First-principles data

Co2CaSbO6 in R3, no. 146
functional: r²SCAN
magnetization M: 0.30 Bohr magnetons per atom

In3Tl3Se2S4 in R-3m, no. 166
functional: r²SCAN
magnetization M: 0.00 Bohr magnetons per atom

Lu6O7S2 in P-3m1, no. 164
functional: r²SCAN
magnetization M: 0.00 Bohr magnetons per atom

Mg3Pt4Zn in P4/mmm
functional: GGA-PBEsol
magnetization M: 0.00 Bohr magnetons per atom

Na3InP2O8 in C2/m, no. 12
functional: r²SCAN
magnetization M: 0.00 Bohr magnetons per atom

KNa5O3 in P3m1
functional: r²SCAN+rVV10
magnetization M: 0.00 Bohr magnetons per atom

Zn2Sr in I4/mmm, no. 139
functional: r²SCAN
magnetization M: 0.00 Bohr magnetons per atom

NdCu2Ga6 in P4/mmm
functional: r²SCAN
remark: 4f moments left out
magnetization M: 0.00 Bohr magnetons per atom

Hf2BiNaO6 in R3, no. 146
functional: HSE
magnetization M: 0.00 Bohr magnetons per atom

RbCsCl2 in R-3m, no. 166
functional: r²SCAN
magnetization M: 0.00 Bohr magnetons per atom

Al3ZnTa2 in R-3m, no. 166
functional: r²SCAN
magnetization M: 0.00 Bohr magnetons per atom

AlB4O6N in F-43m, no. 216
functional: r²SCAN
magnetization M: 0.00 Bohr magnetons per atom